First-principles data

* bare Rh(111), ordered monolayer of the carboxylic acid C5H10O2 (R-COOH → RCOO* + ½ H2, R = butyl), 4.6 molecules per nm², 2 per cell: optB88-vdW on rev-vdW-DF2 geometries (remark: this kind of calculation missed its lab check; such changes were mostly too negative; noisy by about 0.05 eV) work-function modification Δϕ due to the coating -1.62 eV
* hydroxylated wurtzite ZnO(0001), with 5.6 bridging OH per nm², ordered monolayer of the silanetriol C4H12O3Si (O-H* + R-Si(OH)3 → O-Si(OH)2R* + H2O, R = butyl), 3.7 molecules per square nanometre, with 2 in the computational cell: BEEF-vdW on rev-vdW-DF2 geometries (remark: this kind of calculation missed its lab check; the polar slab has an unscreened field; such changes were mostly too negative; the silanes aren't cross-linked; protons moved, so the layer isn't quite the equation's product; includes a rearrangement of the surface) work function shift ΔΦ on coating (vacuum-level step, excluding band bending) 2.12 eV
* adsorbate-free Ir(111) surface, ordered monolayer of the thiol C6HF5S (R-SH → RS* + ½ H2, R = pentafluorophenyl), 2.62 molecules per square nanometre, with 1 in the computational cell: BEEF-vdW on rev-vdW-DF2 geometries (remark: this kind of calculation missed its lab check; such changes were mostly too negative; a ring has leant over, and binds through its carbons) work-function modification Δϕ due to the coating -0.06 eV
* clean TiN(100) surface, ordered monolayer of the sulfonic acid C18H38O3S (R-SO3H → RSO3* + ½ H2, R = octadecyl), 4.48 molecules per square nanometre, with 2 in the computational cell: BEEF-vdW on rev-vdW-DF2 geometries (remark: this kind of calculation missed its lab check; such changes were mostly too negative) work-function modification Δϕ due to the coating 0.86 eV